Calculated properties

SnGeSSe (Pm, No. 6), +1.5% [100]/[001] shear strain by r2SCAN+rVV10 => average nearest-neighbour interatomic distance 2.565 angstrom, minimum first-shell distance around Se 2.558 angstrom, first-shell Se bond distance (max.) 3.455 angstrom
In3Al2As2Sb3 (Cm), -1% biaxial strain in the (001) plane by HSE06 => calculated smallest valence-to-conduction band gap at the same k-point 0.835 eV, strain energy Es 1.802 meV/atom, mean biaxial stress (tension positive) -0.972 GPa
CrAsSiO (Pmmn, No. 59), magnetic configuration: parallel by LDA => spin polarization ratio near the Fermi energy 13.95 %, largest atomic spin magnetic moment 2.860 μ_B
ZrSn2S4Se2 (Cm), +2.4% uniaxial strain along [010] by LAK => calculated smallest valence-to-conduction band gap at the same k-point 1.595 eV